Calculated properties

Within CCSD(T) with measured sublimation enthalpies, MoO2I2(g) + 3 CH3CH2OH(g) → Mo(s) + 3 CH3CHO(g) + 2 H2O(g) + 2 HI(g) is found to have an enthalpy of reaction at 298 K of 1.70 eV.